Simulation summary

AgCdCuS4Si(112) surface (space group I-4, no. 82), S termination above 2 S, from the bulk band edges; hybrid DFT (HSE06); CBM depth below vacuum: 4.4 eV
BaCa14Mg(100) surface (space group Amm2, no. 38), BaCa2Mg termination above Ca; DFT (r2SCAN); work function φ: 2.8 eV
F6PdRb2 (space group Fm-3m, no. 225), Li(i) center, Δμ at the growth limit of lowest defect ΔHf; r2SCAN with HSE06 band edges (remark: further charges may be stable; Its formation energy is below zero at every Fermi level, so either the crystal takes up this defect in bulk, or a competing phase that would limit it isn't listed); defect formation energy at mid-gap: -0.69 eV
cubic Ho2O3(110) surface, HoO2 termination above O, 2 Ho, O, HoO2 and Ho4O6 and, on the other side, Ho termination above Ho3O6; DFT (r2SCAN); average surface formation energy: 1.42 J/m2; occupied surface-state level above the bulk VBM: 0.43 eV; empty surface state depth below EC: 0.70 eV; azimuthally averaged mean surface stress (tensile > 0): 0.3 N/m
A-site-ordered BaLaMn2O6; DFT (r2SCAN); volume: 12 Å^3/atom
SrCoF5 (space group C2/c), (100) surface, ending in F over F and SrCoF, from the bulk band edges; r2SCAN+U; ionization energy: 9.0 eV
polar orthorhombic HfO2(210) surface (space group Pca21, no. 29), HfO termination above HfO and O, from the bulk band edges; DFT (r2SCAN); ionization energy: 7.0 eV
δ′-SrSiO3 (space group P21/c), Li on Sr's site, site 4e at 0.22 0.1 0.13; r2SCAN with HSE06 band edges (remark: further charges may be stable); luminescence band width at 300 K for capture of an electron by the defect with charge 0: 0.84 eV
B3Fe5(101) surface (space group I4/mcm, no. 140), B termination above Fe, B and Fe and, on the other side, Fe termination above B and Fe; DFT (r2SCAN); average surface formation energy: 2.80 J/m2; azimuthally averaged mean surface stress (tensile > 0): 2.9 N/m
F4La2Te(0001) surface (space group R-3m, no. 166), F termination above F and La, from the bulk band edges; DFT (r2SCAN); CBM depth below vacuum: 1.6 eV
Sn0.636Si0.364Se2 (space group P-3m1, no. 164), random alloy; hybrid DFT (HSE06); theoretical band-gap energy (incl. SOC): 1.03 eV; theoretical band-gap bowing: 0.66 eV; bowing parameter with spin-orbit coupling: 0.50 eV
Ca3AsCl3 (space group Pm-3m), interstitial H; hybrid DFT (HSE06); transition level (+1/−1) above Ev: 1.41 eV; transition level (+1/−1) below Ec: 1.31 eV